Computed values

reconstructed bare m-HfO₂ (001), with O swapped for 2 F at 8.5 nm⁻², recoil ejection of F from the surface, outward normal impulse on the fluorine atom, bound to the surface via 3 hafnium neighbors and recessed 2.54 Å from the highest atom, 1.06 nm² simulation cell at 0 K | r2SCAN molecular dynamics (remark: not checked against measurements) | residual outward Ek of escaped F (est., E_recoil = 16.88 eV): 0.03 eV